crystal	symmetry	method	real part ε_1 of the complex permittivity for 633 nm light	ε″(633 nm)
trigonal LaY2S3	#164	r2SCAN	-5.4	2.0